First-principles data

According to DFT-r2SCAN, monoclinic Ag2PtO3 (Cm) has a ρ of 9.31 g/cm^3, a ΔE vs. competing phases of 21 meV per atom and an E_coh of 3.68 eV/atom. At the Boltzmann equation in PET-MAD, on a structure that the potential relaxed and DFT didn't level, CsAgHg2As2Se6 (I-42m) (temperature: 300) shows a MLIP-predicted mean relative line width of the phonon modes at 300 K from the Peierls-Boltzmann equation of 10.50 %.